| Formula | Space group | Method | Calculated bandgap energy [eV] |
|---|---|---|---|
| NaBa4Sb3O12 | Im-3m, no. 229 | HSE06 hybrid DFT | 3.58 |
| Au3Ga intermetallic | Cmcm, no. 63 | HSE06 hybrid DFT | 0.00 |
| MgHfGa6 | P4/mmm | r2SCAN meta-GGA | 0.00 |
| Sn2P2S6 (tin thiohypodiphosphate) | P21/c, no. 14 | GW (G0W0@r2SCAN) | 2.82 |
| CuZnRhF6 (copper zinc rhodium fluoride) | P42nm, no. 102 | HSE06 hybrid DFT | 1.28 |
| BaLaAgO3 (barium lanthanum silver oxide) | P21/m, no. 11 | HSE06 hybrid DFT | 4.08 |
| Ca4Pt2N (calcium platinum nitride) | I4/mmm, no. 139 | r2SCAN meta-GGA | 0.00 |
| PdCrSnO6 | P42nm | HSE06 hybrid DFT | 2.26 |
| CaMg2MnS4 | I4/mmm | HSE06 hybrid DFT | 3.01 |
| Rb2AuVS4 (rubidium gold vanadium sulfide) | Fddd, no. 70 | r2SCAN+rVV10 | 1.09 |
| Rb2NaPaTe4 (rubidium sodium protactinium telluride) | P2/m, no. 10 | HSE06 hybrid DFT | 1.63 |
| In7GeIrO8 | F-43m, no. 216 | GW (G0W0@r2SCAN) | 1.57 |
| C3H3KO3 (potassium pyruvate) | P21/c, no. 14 | HSE06 hybrid DFT | 4.18 |
| NaCuCoO4 (sodium copper cobalt oxide) | P2/m, no. 10 | HSE06 hybrid DFT | 0.21 |
| CsBrF2 | R-3m, no. 166 | HSE06 hybrid DFT | 4.92 |
| KMoO2F3 | Imma, no. 74 | HSE06 hybrid DFT | 5.15 |
| RaSrBiAt | R3m, no. 160 | HSE06 hybrid DFT | 1.19 |
| C8H8Br2CdN2S2 | P-1 | HSE06 hybrid DFT | 3.76 |
| Sr2PdAuN | P4/mmm | HSE06 hybrid DFT | 0.00 |
| RbNaV2O6 (rubidium sodium vanadium oxide) | C2/c, no. 15 | HSE06 hybrid DFT | 4.86 |
| Ca5PbBr12 (calcium lead bromide) | C2/m, no. 12 | r2SCAN+rVV10 | 4.24 |
| Fe3W(PO4)6 | R3, no. 146 | HSE06 hybrid DFT | 0.00 |
| post-perovskite sodium zinc fluoride | Cmcm, no. 63 | HSE06 hybrid DFT | 6.76 |
| LaPS | Pnma, no. 62 | HSE06 hybrid DFT | 0.73 |
| Ti3As2 (titanium arsenide) | Pnma, no. 62 | r2SCAN meta-GGA | 0.00 |
| La6PtIn2 intermetallic | P-62m, no. 189 | r2SCAN meta-GGA | 0.00 |
| TiTaFeRu intermetallic | P4mm, no. 99 | r2SCAN meta-GGA | 0.00 |
| Rb4La3UTe8 (rubidium lanthanum uranium telluride) | R-3m, no. 166 | HSE06 hybrid DFT | 1.40 |
| Eu(SeO3)Cl | Pnma, no. 62 | HSE06 hybrid DFT | 2.72 |
| AgCd2GaSe2S2 | Cm, no. 8 | HSE06 hybrid DFT | 0.98 |
| AgMn(SO4)2 | C2/m, no. 12 | HSE06 hybrid DFT | 1.80 |
| Rb2LiRuF6 (rubidium lithium ruthenium fluoride) | Fm-3m, no. 225 | HSE06 hybrid DFT | 2.66 |